PBEsol on HSE06 geometries gives a C–Hf defect pair (C_N–Hf_Al) in wurtzite AlN (charge -1, spin 1/2, about Cs symmetry, nucleus: Al with 1 C at 1.90 Å and 3 N at 1.90 to 1.91 Å, 3.22 Å from the atom with the most spin) a quadrupole coupling eQVzz/h of ²⁷Al of -6.41 MHz and a net spin on the atom (in its Voronoi cell) of 0.006 electrons.

DFT-HSE06 gives a N–Cu defect pair (N_O–Cuᵢ) in α-Al₂O₃ [#167] (charge +3, spin 3/2, about C1 symmetry, nucleus: Al with 5 O at 1.78 to 2.03 Å, 1 N at 1.99 Å and 1 Cu at 2.28 Å, 1.99 Å from the atom with the most spin) a quadrupole coupling eQVzz/h of ²⁷Al of -4.99 MHz, a field-gradient asymmetry η of 0.40, a net spin on the atom (in its Voronoi cell) of -0.004 electrons, a net s spin on the atom (in its PAW sphere) of -0.003 electrons, a net p spin on the atom (in its PAW sphere) of -0.003 electrons and a net d spin on the atom (in its PAW sphere) of 0.001 electrons.